Simulation summary

K3Sm2DyS6 (space group C2/m, #12) / r²SCAN+rVV10 / effective mass of electrons 0.55 mₑ
CdZn2S3 (space group Cc) / DFT (r2SCAN) / per-atom electron population of the occupied Cd(4d) states 10 / DOS-weighted average of E − E_VBM over occupied Cd 4d states -7.70 eV / per-atom electron population of the occupied Zn(3d) states 10 / DOS-weighted average of E − E_VBM over occupied Zn 3d states -6.05 eV / per-atom electron population of the occupied S(3p) states 5.2 / DOS-weighted average of E − E_VBM over occupied S 3p states -2.37 eV
YPtAl3 (space group P2_1/m, #11) / DFT (r2SCAN) / DOS at the Fermi level 0.36 per eV per atom
BaCaMg2Ga2 (space group P-3m1) / DFT (r2SCAN) / Fermi-level DOS projected onto Ba 5d orbitals (per eV per Ba atom) 0.72 / Fermi-level DOS projected onto Ca 3d orbitals (per eV per Ca atom) 0.40 / Fermi-level DOS projected onto Ga 4s orbitals (per eV per Ga atom) 0.019 / Fermi-level DOS projected onto Ga 4p orbitals (per eV per Ga atom) 0.83
Al7BN8 (space group Cm, #8) / r²SCAN shifted to the HSE06 gap / refractive index at 589 nm normal to the ab plane 2.05 / refractive index nb at 589 nm 2.05 / refractive index at 589 nm for light polarized along a 2.08
Rh2GaAl (space group P4/mmm, #123) / DFT (r2SCAN) / NN Rh–Al separation 2.58 Å / NN Rh–Ga separation 2.59 Å
Cs3ErY2Te6 (space group C2/m) / r²SCAN+rVV10 / effective mass of electrons 0.46 mₑ
CaRhPdIn (space group F-43m) / DFT (r2SCAN) / ε2^inter(3 eV) 8.1 / ε2^inter(5 eV) 4.2
W4Mo (space group I4/m, #87) / DFT (r2SCAN) / reflectance (λ = 450 nm) 52 % / reflectance (λ = 550 nm) 57 % / reflectance (λ = 633 nm) 55 % / reflectance (λ = 650 nm) 55 %
La5YMg2 (space group I4/mmm, #139) / DFT (r2SCAN) / reflectance (λ = 450 nm) 66 % / reflectance (λ = 550 nm) 66 % / reflectance (λ = 633 nm) 67 % / reflectance (λ = 650 nm) 67 %
Ba3MnThS6 (space group R-3c, #167) / r²SCAN+rVV10 / mean atomic volume 26.5 Å³/atom
Y8FeGa2 (space group C2/m, #12) / DFT (r2SCAN) / Js 0.077 T / spin polarization P at the Fermi energy -8 %